First-principles data

Ca3Ga3Si2TaO14 [P321, no. 150], sulfur on the oxygen site (SO) (next to 1 Ga and 1 Ta), substituted fraction x = 1/28 by DFT-r2SCAN => a 8.173 Å, c-axis length 5.042 Å, average of the 2 shortest interatomic distances from the doping site 2.338 Å, per-atom volume change ΔV/V_0 3.315 %